First-principles data

harmonic transition-state theory on r²SCAN+rVV10//rev-vdW-DF2 predicts that CCHC* dissociation into CHC* and C* on Ru(10-11) (remark: the same calculation in rev-vdW-DF2 missed its lab check on barriers) has a 200 °C forward rate constant, log10(k/s⁻¹) of 10.1, a 300 °C forward rate constant, log10(k/s⁻¹) of 10.7, a 400 °C forward rate constant, log10(k/s⁻¹) of 11.1 and a log10 kb (s⁻¹ per site, unit coverages) at 300 °C of 1.8.